A surface Cu atom (bonded to 9 Cu, and to S of the adsorbate; 0.1 Å above the adsorbate-free surface's top heavy atom; one of 2 alike) beside intact adsorbed Me2S2 on clean (111) surface of copper (surface coverage 1.14 nm⁻²) was studied in r2SCAN+rVV10 (remark: at best metastable, as a reacted form is lower), where its d_min(Cu–Cu) equals 2.50 angstrom, its largest bond length d(Cu–Cu) equals 2.61 angstrom and its r(Cu_surf–S_ads) equals 2.31 angstrom. Within PBEsol ΔSCF on HSE06 geometries, an O atom (bonded to 3 Al at 1.74 to 2.01 Å; 4.7 Å from the defect's centre; 2.5 Å into the amorphous Al2O3 from the interface) at an O vacancy (charge 0; 0.1 Å into the amorphous Al2O3 from the interface) in a stack of amorphous HfO2/amorphous Al2O3 heterostructure (remark: atoms' shifts narrowly missed their lab check; one small model of the interface; a lower structure may be missing) is found to have a change in the same atom's O 1s binding energy on introducing the defect of -0.03 eV, an O 1s chemical shift due to initial-state effects, relative to the same atom in the defect-free system of 0.01 eV and a ΔEB^final(O 1s), screening term only, vs. the same atom without the defect of -0.04 eV. Within r2SCAN molecular dynamics, one impact of a neutral 5 eV H atom on H-passivated 2×1 Si(100) surface with each dimer atom capped by a single H (straight down the normal, aimed 1.92 Å off the Si atom sitting 1.2 Å below the top and 0.14 Å off the Si atom sitting 2.5 Å below the top, slab at 0 K, depth measured downward from the host's highest atom, negative above) (remark: one trajectory, not a mean) is found to have a projectile's kinetic energy 0.3 fs into the simulation of 5.05 eV, a projectile's kinetic energy 2.3 fs into the simulation of 5.08 eV, a projectile's kinetic energy 4.3 fs into the simulation of 5.13 eV, a projectile's kinetic energy 6.3 fs into the simulation of 5.22 eV, a projectile's kinetic energy 8.3 fs into the simulation of 5.36 eV and a projectile's kinetic energy 10.3 fs into the simulation of 5.37 eV. Within LAK on r2SCAN geometries, an O atom (bonded to 2 In and 2 Ga; 3.28 Å from the defect) at an O vacancy (charge 0; the missing O was bonded to 3 Ga; nearest metals Ga at 1.5 Å, Ga at 1.7 Å, Ga at 2.5 Å, Ga at 3.3 Å and Ga at 3.5 Å) in amorphous In-Ga-Zn oxide (In:Ga:Zn = 1:4:1) (remark: such values missed their lab check; a learned potential made the glass) is found to have a NQCC C_Q for ¹⁷O of 3.19 MHz. the pre-reactive complex of the gas-phase protonolysis reaction WO2Cl2 + (CH3)2NNH2 -> WO2(CH3N(CH3)NH)Cl + HCl (calculated as a singlet) was studied in ωB97X-D3(BJ), where its r_W–Cl (bond cleaved in the reaction) equals 2.35 angstrom, its bond order (Mayer) of the W–Cl bond broken on going from reactants to products equals 0.91, its r_H–N (bond cleaved in the reaction) equals 1.02 angstrom, its bond order (Mayer) of the H–N bond broken on going from reactants to products equals 0.97, its distance between the W and N atoms that become bonded in the reaction equals 2.30 angstrom and its W-N MBO (bond formed on reaction) equals 0.51. F-43m GaSb containing 2.7×10²⁰ cm⁻³ of Se_Sb defects (1.56% of Sb sites) (ordered doping with neutral centers, lattice parameters constrained to undoped r2SCAN+rVV10 values, excluding spin-orbit coupling) was studied in r²SCAN (remark: the same calculation in HSE06 missed its lab check; the sampled k-points may miss some valleys), where its increase in the absorption threshold energy on adding the same number of electrons to the undoped host in jellium equals 0.454 eV, its electron optical effective mass (undoped host, same electron concentration, jellium background) equals 0.152 m0 and its unscreened ħω_p (undoped host, same electron count, jellium background) equals 1.58 eV. Within harmonic transition-state theory on rev-vdW-DF2, the reaction Hf(MeCp)(NH)* → Hf(MeCp)* + NH* on Hf/N-terminated HfN(100) (remark: this method missed its lab check on barriers) is found to have a log10(kf/s⁻¹) at 200 °C of -12.4, a log10(kf/s⁻¹) at 300 °C of -8.0, a log10(kf/s⁻¹) at 400 °C of -4.9 and a log10 of the reverse rate coefficient in s⁻¹ per surface site at 300 °C, for unit coverages of the reacting species of 9.7. (La, Mo) co-doped monoclinic ZrO2 (P21/c) with 12.5% La and 6.25% Mo on the cation sites (zero stress, one Zr26La4Mo2O64 special quasirandom structure (SQS)) was studied in HSE06 on r2SCAN+rVV10 geometries (remark: not checked against measurements; the monoclinic phase is strongly distorted), where its calculated band gap Eg (counting any defect levels) equals 3.34 eV. Within HSE06 ΔSCF on r2SCAN geometries, a pair made of an As-on-B antisite and an As-on-B antisite in zinc-blende boron arsenide (charge 0, atom: As with 2 B at 1.97 Å and 4 As at 2.39 to 2.79 Å, bonded to the defect's own As) (remark: such values missed their lab check; one k-point can split like atoms by about 0.3 eV; less sure, as charge may have moved towards the hole) is found to have a ΔBE(As 3d) vs. defect-free bulk of -1.56 eV. Within transition-state theory with Eckart tunneling on CCSD(T)//ωB97X-D3(BJ), the gas-phase oxygen atom transfer reaction PtCl2(CO)2 + N2O → PtOCl2(CO)2 + N2 (remark: the same calculation in ωB97M-V missed its lab check on rates; a lower saddle may exist; needs a change of spin, so may be far slower; a path in another spin may be far faster; strong spin-orbit coupling is left out; a far lower saddle may exist; its basis overbinds saddles with such heavy atoms, so the barrier is probably too low) is found to have a log10(k∞/cm³ molecule⁻¹ s⁻¹) at 100 °C on the triplet surface of -58.2, a log10(k∞/cm³ molecule⁻¹ s⁻¹) at 200 °C on the triplet surface of -48.5, a log10(k∞/cm³ molecule⁻¹ s⁻¹) at 300 °C on the triplet surface of -42.2 and a log10(k∞/cm³ molecule⁻¹ s⁻¹) at 400 °C on the triplet surface of -37.7. A pair made of a Sb vacancy and a Ga-on-Sb antisite in zinc-blende gallium antimonide [F-43m, #216] (charge state -1) was studied in r²SCAN (remark: such values missed their lab check, which had only other elements; one k-point can split like atoms by about 0.3 eV), where its defect-induced change in the 3d binding energy of one antimony atom 5.6 Å from the center of the defect (initial-state model, relative to the perfect crystal) equals -0.28 eV, its initial-state ΔEB(Sb 3d), defective minus perfect crystal, for a single atom 5.7 Å from the defect centre (lower signed value of 2 site types there) equals -0.28 eV, its initial-state Sb 3d core-level binding energy shift relative to the pristine crystal for an atom 5.7 Å from the defect center (higher value of 2 inequivalent site types at that distance) equals -0.18 eV, its initial-state ΔEB(Sb 3d), defective minus perfect crystal, for a single atom 6.4 Å from the defect centre (lower signed value of 2 site types there) equals -0.24 eV and its initial-state Sb 3d core-level binding energy shift relative to the pristine crystal for an atom 6.4 Å from the defect center (higher value of 2 inequivalent site types at that distance) equals -0.16 eV. Within rev-vdW-DF2, adsorbed CH4 on Al3Sc(111) (mixed Al/Sc termination, CH3 precoverage 8.6 nm⁻²) (in-plane cell area 1.16 nm²) is found to have an adsorbate net charge from Bader charge analysis of -0.02 e, an adsorbate-induced work function change of -0.04 eV and a highest harmonic wavenumber of the adsorbate of 3054 cm⁻¹.